Simulation summary

Formula, Symmetry, Case, Functional, Remark, Result
Cd5ZnSe6, "P1, no. 1", -, HSE, -, theoretical widest DOS gap near the Fermi level E_F 1.641 eV; theoretical HOMO-LUMO gap 1.641 eV
CrIrGa2(110) surface, "Fm-3m, no. 225", 6.4 Å film, r²SCAN, doubtful: it includes the strain energy of another functional's geometry, surface formation energy 1.2 J m-2